## HfTa$_{3}$N$_{4}$(10-10) surface in P-6m2
r2SCAN meta-GGA results
surface energy: 2.59 J/m²

## Ti$_{4}$AlC$_{3}$ in P6$_{3}$/mmc
r2SCAN meta-GGA results
bulk modulus: 183 GPa